Simulation summary

crystal  symmetry  theory  result
BaSc$_{2}$S$_{4}$  Cmcm  DFT-r2SCAN  electron effective mass m$_{e}$* along the a direction 0.33 m_e; electron effective mass along b 0.70 m_e; electron m* (∥ c) 1.2 m_e
Na$_{2}$Sc$_{2}$ZrS$_{6}$  C2/m  DFT-r2SCAN  effective mass m$_{n}$* for electrons 3° away from the a axis 0.56 m_e; electron effective mass along b 0.69 m_e; effective mass of electrons at an angle of 3° to the normal of the ab plane 1.4 m_e
ErCuW2O8  P2/c  DFT-r2SCAN  electron effective mass along b 2.3 m_e; effective mass of electrons at an angle of 2° to [10−1] 2.7 m_e; electron effective mass m* along a direction tilted 22° from the reciprocal axis a* 7.9 m_e
C$_{2}$H$_{2}$Cs$_{2}$N$_{10}$  P2$_{1}$2$_{1}$2$_{1}$  r²SCAN+rVV10  electron m* (∥ c) 4.3 m_e; electron effective mass m$_{e}$* along the a direction 7.1 m_e; electron effective mass along b 11 m_e